With MACE-MPA-0 (machine-learned potential), we obtain for Li2MnCoP2 (space group P-4m2) ((001) biaxial strain, ε_∥ = +1%, ε_⊥ = 0) a min. optical phonon freq. at Γ (imag. as negative) of 173.9 cm^-1.

With r2SCAN, we obtain for Y2PtZn (space group P4/mmm) (-0.5% biaxial strain in the (001) plane) a min. optical phonon freq. at Γ (imag. as negative) of 87.64 cm^-1.

Calculations on Mg2SSe (space group Ima2) with HSE06 (remark: doubtful: it includes the strain energy of another functional's geometry) yield a relative energy E_rel (reference: P-4m2 ordering) of 1.204 meV atom⁻¹.

With PBE, we obtain for α-hafnium metal a N(E) within ~0.2 eV of E_F of 0.781 states/eV per atom, an average band velocity magnitude at E_F of 3.596 10⁵ m/s, a direction-averaged Drude plasma frequency of 4.260 eV, an intraband plasma frequency ω_p (E ∥ ab) of 4.176 eV, an unscreened plasma frequency along c of 4.422 eV and a direction-averaged resistivity scaling figure of merit (ρ_0λ) of 13.53 10⁻¹⁶ Ω m².